DFT results

Within DFT (PBEsol), Mg3Li2Au (P-3m1) (-1.5% biaxial strain in the (10-10) plane) is found to have a N(E) within ~0.2 eV of EF of 0.338 states/eV per atom, a strain energy per atom of 3.037 meV per atom and a ⟨σ∥⟩ (tension positive) of -1.623 GPa.
Li2O3 (Pn-3m) was studied in DFT (PBE) (remark: doubtful), where its N(E) within ~0.2 eV of EF equals 0.438 states/eV per atom.
Within DFT (PBEsol), PbGe4 (I-4m2) (+3.6% biaxial strain in the (001) plane, other dimensions held) is found to have a N(E) within ~0.2 eV of EF of 0.159 states/eV per atom, a strain energy per atom of 23.77 meV per atom and a ⟨σ∥⟩ (tension positive) of 3.703 GPa.
BaVO2S (Pmm2) (+0.75% uniaxial strain along [010]) was studied in r2SCAN meta-GGA, where its N(E) within ~0.2 eV of EF equals 0.254 states/eV per atom, its spin polarisation near the Fermi level equals 98.91 % and its maximum spin magnetic moment on a single atom equals 1.003 μB.
AlB3N3As (Pmm2) was studied in DFT-LDA (remark: doubtful: the k-mesh, or the interpolation on it, may be too coarse), where its N(E) within ~0.2 eV of EF equals 0.105 states/eV per atom.
Sr2NbTiO6 (I4/m) was studied in r2SCAN meta-GGA, where its N(E) within ~0.2 eV of EF equals 0.219 states/eV per atom.
HfTa3C4 (Pm-3m) was studied in RPBE (remark: doubtful), where its N(E) within ~0.2 eV of EF equals 0.290 states/eV per atom.
Within r2SCAN+rVV10, NbTaAl6 (C2/m) (-1% biaxial strain in the (001) plane) is found to have a N(E) within ~0.2 eV of EF of 0.119 states/eV per atom.
Within r2SCAN meta-GGA, PbSrTa2O6 (P4/mmm) (on the lattice of BaSrTa2O6) is found to have a N(E) within ~0.2 eV of EF of 0.373 states/eV per atom.
HfMo3N4 (P2/m) (-3% biaxial strain in the (001) plane) was studied in DFT (PBEsol), where its N(E) within ~0.2 eV of EF equals 0.422 states/eV per atom.
Within DFT (PBE), CsCl-type LaZn (Pm-3m) is found to have a N(E) within ~0.2 eV of EF of 1.053 states/eV per atom, a Fermi velocity averaged over the Fermi surface of 3.905 10⁵ m/s, a G_VRH of 26.25 GPa, a polycrystalline Young's modulus (Hill) of 66.37 GPa, a C11 of 69.34 GPa and a C12 of 35.77 GPa.
K2AuMnF6 (Fm-3m) was studied in LAK, where its N(E) within ~0.2 eV of EF equals 0.139 states/eV per atom, its spin polarisation near the Fermi level equals 100 % and its maximum spin magnetic moment on a single atom equals 3.952 μB.
NiPdSi2 (P21/m) (on the lattice of NiPdGe2) was studied in DFT (PBE), where its N(E) within ~0.2 eV of EF equals 0.360 states/eV per atom.
A two-dimensional (2D) nanosheet of Ta2SiSe2 was studied in MS2, where its N(E) within ~0.2 eV of EF equals 0.338 states/eV per atom.
HfMoSe2Te2 (P2/m) was studied in r2SCAN+rVV10, where its N(E) within ~0.2 eV of EF equals 0.615 states/eV per atom.
CrMnTe2 (P-3m1) was studied in DFT (PBE), where its N(E) within ~0.2 eV of EF equals 0.600 states/eV per atom, its Fermi velocity averaged over the Fermi surface equals 3.194 10⁵ m/s, its spin polarisation near the Fermi level equals -1.92 % and its maximum spin magnetic moment on a single atom equals 3.615 μB.
Within r2SCAN meta-GGA, HfTiNb2Si4 (Pm) (+1.5% biaxial strain in the (100) plane, other dimensions held) is found to have a N(E) within ~0.2 eV of EF of 0.480 states/eV per atom, a strain energy per atom of 8.195 meV per atom and a ⟨σ∥⟩ (tension positive) of 5.675 GPa.
Within optB88-vdW, a two-dimensional (2D) nanosheet of Ti2Sn2S7Se (+3.2% uniaxial strain along a shortest lattice vector) is found to have a N(E) within ~0.2 eV of EF of 0.234 states/eV per atom.
NbAlN2 (P-3m1) (+2.4% biaxial strain in the (0001) plane, other dimensions held) was studied in DFT (PBE), where its N(E) within ~0.2 eV of EF equals 0.293 states/eV per atom, its Fermi velocity averaged over the Fermi surface equals 4.268 10⁵ m/s, its strain energy per atom equals 21.62 meV per atom and its ⟨σ∥⟩ (tension positive) equals 13.86 GPa.
WC-type niobium mononitride (P-6m2) (-0.75% biaxial strain in the (11-20) plane) was studied in DFT (PBE), where its N(E) within ~0.2 eV of EF equals 0.116 states/eV per atom, its strain energy per atom equals 2.868 meV per atom and its ⟨σ∥⟩ (tension positive) equals -5.522 GPa.
VN (vanadium mononitride) (P63/mmc) (-3% biaxial strain in the (0001) plane, other dimensions held) was studied in r2SCAN meta-GGA, where its N(E) within ~0.2 eV of EF equals 0.368 states/eV per atom, its Fermi velocity averaged over the Fermi surface equals 3.034 10⁵ m/s, its strain energy per atom equals 39.61 meV per atom and its ⟨σ∥⟩ (tension positive) equals -26.14 GPa.
Within MS2, Pb4GeSn3 (P2) is found to have a N(E) within ~0.2 eV of EF of 0.189 states/eV per atom.
Within DFT (PBE), TaNbCN (P4/mmm) is found to have a N(E) within ~0.2 eV of EF of 0.412 states/eV per atom and a Fermi velocity averaged over the Fermi surface of 8.183 10⁵ m/s.
RuCoNiSi6 (I4mm) (at 1.5 GPa) was studied in r2SCAN meta-GGA, where its N(E) within ~0.2 eV of EF equals 0.319 states/eV per atom.
AuGa2 (Fm-3m) was studied in rSCAN, where its N(E) within ~0.2 eV of EF equals 0.295 states/eV per atom.
Within DFT (PBEsol), NbTiIr4 (F-43m) (on the lattice of ZrTiIr4) is found to have a N(E) within ~0.2 eV of EF of 1.367 states/eV per atom.
Within optB88-vdW, Ge2Si3C3Sn2 (P3m1) is found to have a N(E) within ~0.2 eV of EF of 0.149 states/eV per atom.
Within DFT (PBE), RuBi2FeO6 (C2/m) is found to have a N(E) within ~0.2 eV of EF of 0.552 states/eV per atom, a spin polarisation near the Fermi level of -43.88 % and a maximum spin magnetic moment on a single atom of 2.966 μB.
Within DFT (PBE), YIn2Bi2As (P-6m2) is found to have a N(E) within ~0.2 eV of EF of 0.063 states/eV per atom.
Experiment gives Ni0.8Mn0.2 (alloy) an ordered moment of 0.98 μB (for Mn, 96 K, in 20 kOe field, neutron diffuse scattering). Within DFT (PBE), MnNi4 (I4/mmm) is found to have a N(E) within ~0.2 eV of EF of 1.412 states/eV per atom, a spin polarisation near the Fermi level of -55.24 % and a maximum spin magnetic moment on a single atom of 3.149 μB.
A two-dimensional (2D) nanosheet of VWS2Se2 (+2% uniaxial strain in its plane, at right angles to a shortest lattice vector) was studied in DFT (PBE), where its N(E) within ~0.2 eV of EF equals 0.551 states/eV per atom.
BiNb2Ge2Sb (P4mm) (-1.6% biaxial strain in the (100) plane) was studied in DFT (PBEsol), where its N(E) within ~0.2 eV of EF equals 0.286 states/eV per atom, its strain energy per atom equals 7.987 meV per atom and its ⟨σ∥⟩ (tension positive) equals -4.050 GPa.